Calculated properties

formula	space group	case	theory	remark	result	experiment
potassium lanthanum ruthenium oxide KLaRu2O6	P4/mmm, no. 123	-	SevenNet-l3i5 (machine-learned potential)	-	G_Hill 58.60 GPa; Young's modulus E in the Hill approximation 157.4 GPa; single-crystal elastic constant C11 270.5 GPa; single-crystal elastic constant C12 93.33 GPa; single-crystal elastic constant C13 132.5 GPa; single-crystal elastic constant C33 251.2 GPa	-
SnO2	Fd-3m	-	DFT-r2SCAN	-	G_Hill 59.24 GPa; Young's modulus E in the Hill approximation 147.5 GPa; single-crystal elastic constant C11 149.5 GPa; single-crystal elastic constant C12 69.77 GPa; single-crystal elastic constant C44 77.25 GPa	SnO2 (P42/mnm): Young's modulus 230 GPa (typical, dense ceramic); SnO2 (cassiterite (rutile structure), P42/mnm): shear modulus 101.8 GPa (298 K, isotropic average)
HgZn2Cd2STe4	P1, no. 1	56% unlike-species pairs, P1 ordering	PET-OMat-S (machine-learned potential)	-	G_Hill 17.33 GPa; Young's modulus E in the Hill approximation 45.43 GPa; highest Γ-point phonon frequency of the simulation cell 261.0 cm⁻¹; energy relative to the C2 ordering 3.552 meV atom⁻¹; VRH Poisson's ratio 0.311; longitudinal acoustic velocity (polycrystalline average) 3.291 km s⁻¹	-
CaGeTe2	P4/mmm, no. 123	-	PET-OMAD-S (machine-learned potential)	-	G_Hill 25.91 GPa; Young's modulus E in the Hill approximation 63.95 GPa; single-crystal elastic constant C11 75.35 GPa; single-crystal elastic constant C12 39.97 GPa; single-crystal elastic constant C13 4.76 GPa; single-crystal elastic constant C33 111.0 GPa	-
Ni4GeSi3	P4mm, no. 99	-	MACE-MPA-0 (machine-learned potential)	-	G_Hill 67.29 GPa; Young's modulus E in the Hill approximation 178.9 GPa; single-crystal elastic constant C11 272.2 GPa; single-crystal elastic constant C12 80.84 GPa; single-crystal elastic constant C13 123.5 GPa; single-crystal elastic constant C33 423.9 GPa	-
intermetallic KBaBi	P-62m, no. 189	-	PET-OMat-S (machine-learned potential)	-	G_Hill 10.88 GPa; Young's modulus E in the Hill approximation 27.32 GPa; single-crystal elastic constant C11 31.24 GPa; single-crystal elastic constant C12 12.72 GPa; single-crystal elastic constant C13 11.14 GPa; single-crystal elastic constant C33 35.53 GPa	-
cesium tetrachloromanganate(II) (Cs2MnCl4)	I4/mmm, no. 139	-	MACE-MPA-0 (machine-learned potential)	not the ground state	G_Hill 6.72 GPa; Young's modulus E in the Hill approximation 17.89 GPa; single-crystal elastic constant C11 31.39 GPa; single-crystal elastic constant C12 9.82 GPa; single-crystal elastic constant C13 11.15 GPa; single-crystal elastic constant C33 32.35 GPa	-
Ga2Al2NP3	P3m1, no. 156	-	PET-OMat-S (machine-learned potential)	-	G_Hill 47.58 GPa; Young's modulus E in the Hill approximation 121.1 GPa; single-crystal elastic constant C11 148.3 GPa; single-crystal elastic constant C12 62.60 GPa; single-crystal elastic constant C13 45.19 GPa; single-crystal elastic constant C33 200.0 GPa	-
silver gallium selenide (AgGaSe2)	P-4m2, no. 115	-	DFT-r2SCAN	-	G_Hill 18.36 GPa; Young's modulus E in the Hill approximation 49.87 GPa; single-crystal elastic constant C11 94.21 GPa; single-crystal elastic constant C12 27.55 GPa; single-crystal elastic constant C13 49.77 GPa	-
intermetallic Pt5Ni3	I-4m2, no. 119	-	EAM (force field)	-	G_Hill 63.93 GPa; Young's modulus E in the Hill approximation 175.9 GPa; single-crystal elastic constant C11 289.9 GPa; single-crystal elastic constant C12 210.1 GPa; single-crystal elastic constant C13 207.0 GPa; single-crystal elastic constant C33 287.1 GPa	-
NaBiSn2O6	C2/m	-	MACE-MPA-0 (machine-learned potential)	-	G_Hill 27.57 GPa; Young's modulus E in the Hill approximation 69.41 GPa; VRH Poisson's ratio 0.259; longitudinal acoustic velocity (polycrystalline average) 3.908 km s⁻¹; vt (polycrystal) 2.229 km s⁻¹; Debye temperature ΘD from the average sound velocity 287.3 K	-
ruthenium cobalt nickel germanide RuCo2NiGe4	Pm, no. 6	-	MACE-MPA-0 (machine-learned potential)	-	G_Hill 62.74 GPa; Young's modulus E in the Hill approximation 163.9 GPa; VRH Poisson's ratio 0.306; longitudinal acoustic velocity (polycrystalline average) 5.152 km s⁻¹; vt (polycrystal) 2.724 km s⁻¹; Debye temperature ΘD from the average sound velocity 376.6 K	-
ZnCd3TeSe3	R3m, no. 160	-	MACE-MPA-0 (machine-learned potential)	-	G_Hill 15.29 GPa; Young's modulus E in the Hill approximation 40.86 GPa; single-crystal elastic constant C11 66.14 GPa; single-crystal elastic constant C12 31.03 GPa; single-crystal elastic constant C13 26.87 GPa; single-crystal elastic constant C33 72.54 GPa	-
tantalum cobalt aluminum phosphide Ta2Co2AlP	I-42d, no. 122	-	SevenNet-0 (machine-learned potential)	-	G_Hill 32.57 GPa; Young's modulus E in the Hill approximation 92.27 GPa; single-crystal elastic constant C11 252.0 GPa; single-crystal elastic constant C12 144.0 GPa; single-crystal elastic constant C13 153.3 GPa; single-crystal elastic constant C33 255.1 GPa	-
rubidium niobium sulfide Rb3Nb2S11	C2/c, no. 15	-	DFT-PBEsol	-	G_Hill 6.44 GPa; Young's modulus E in the Hill approximation 16.35 GPa; VRH Poisson's ratio 0.271; longitudinal acoustic velocity (polycrystalline average) 2.606 km s⁻¹; vt (polycrystal) 1.461 km s⁻¹	-
intermetallic Y3Rh2Au	P4/mmm, no. 123	-	PET-OMat-S (machine-learned potential)	-	G_Hill 36.65 GPa; Young's modulus E in the Hill approximation 97.77 GPa; single-crystal elastic constant C11 147.1 GPa; single-crystal elastic constant C12 80.88 GPa; single-crystal elastic constant C13 68.31 GPa; single-crystal elastic constant C33 153.1 GPa	-
Ag7In	Fmmm	-	MACE-MPA-0 (machine-learned potential)	-	G_Hill 22.29 GPa; Young's modulus E in the Hill approximation 60.87 GPa; VRH Poisson's ratio 0.366; longitudinal acoustic velocity (polycrystalline average) 3.282 km s⁻¹; vt (polycrystal) 1.511 km s⁻¹; Debye temperature ΘD from the average sound velocity 191.7 K	-
intermetallic LuRuZn4	F-43m, no. 216	-	PET-OMAD-S (machine-learned potential)	-	G_Hill 58.91 GPa; Young's modulus E in the Hill approximation 153.6 GPa; single-crystal elastic constant C11 215.1 GPa; single-crystal elastic constant C12 87.66 GPa; single-crystal elastic constant C44 55.90 GPa; VRH Poisson's ratio 0.303	-
strontium bismuth iodide Sr2BiI	Imma, no. 74	-	DFT-PBEsol	-	G_Hill 15.15 GPa; Young's modulus E in the Hill approximation 37.98 GPa; highest Γ-point phonon frequency of the simulation cell 137.3 cm⁻¹; energy relative to the R-3m ordering 24.99 meV atom⁻¹; VRH Poisson's ratio 0.253; longitudinal acoustic velocity (polycrystalline average) 2.891 km s⁻¹	-
CuGaSi2O6	R3, no. 146	-	DFT-PBEsol	-	G_Hill 54.17 GPa; Young's modulus E in the Hill approximation 149.5 GPa; single-crystal elastic constant C11 429.5 GPa; single-crystal elastic constant C12 160.1 GPa; single-crystal elastic constant C13 108.9 GPa	-
intermetallic SrAuBi	P63/mmc, no. 194	-	DFT-r2SCAN	-	G_Hill 24.53 GPa; Young's modulus E in the Hill approximation 62.75 GPa; single-crystal elastic constant C11 113.8 GPa; single-crystal elastic constant C12 59.26 GPa; single-crystal elastic constant C13 17.55 GPa; single-crystal elastic constant C33 55.85 GPa	-
strontium vanadium antimonide SrVSb2	R-3m, no. 166	-	MACE-MPA-0 (machine-learned potential)	doubtful: it relaxed to a cell whose proportions differ from the given one's by over 8%	G_Hill 17.88 GPa; Young's modulus E in the Hill approximation 48.00 GPa; single-crystal elastic constant C11 79.25 GPa; single-crystal elastic constant C12 34.84 GPa; single-crystal elastic constant C13 40.13 GPa; single-crystal elastic constant C33 67.96 GPa	-
lanthanum gallium iron oxide La4Ga3FeO12	P-1, no. 2	-	DFT-r2SCAN	-	G_Hill 87.37 GPa; Young's modulus E in the Hill approximation 225.3 GPa; highest spin magnetic moment among all atomic sites 4.027 μ_B; VRH Poisson's ratio 0.290; longitudinal acoustic velocity (polycrystalline average) 6.471 km s⁻¹; vt (polycrystal) 3.521 km s⁻¹	-
C5H5F3GaN	P21/c, no. 14	-	rVV10	-	G_Hill 4.12 GPa; Young's modulus E in the Hill approximation 11.31 GPa; VRH Poisson's ratio 0.371	-